Calculated properties

Task: estimate the r²SCAN+rVV10 result for monoclinic BaSr3Ir [P21].
Answer: electrons per atom (filled shells, Ba 5p) 6.0, band centre from the Fermi level (filled shells, Ba 5p) -14.12 eV, electrons per atom (filled shells, Ir 5d) 8.9 and band centre from the Fermi level (filled shells, Ir 5d) -1.82 eV